Simulation summary

r2SCAN predicts that CuMg<sub>2</sub>V<sub>2</sub>O<sub>8</sub> (space group #14) (at 600 kelvin) has a frequency below which phonons contribute 50% of κ<sub>L</sub> of 76 cm-1 and a frequency below which phonons contribute 90% of κ<sub>L</sub> of 255 cm-1. r2SCAN predicts that NaEr(PO<sub>4</sub>)F (space group #12) (at 300 kelvin) has a frequency below which phonons contribute 50% of κ<sub>L</sub> of 58 cm-1 and a frequency below which phonons contribute 90% of κ<sub>L</sub> of 218 cm-1.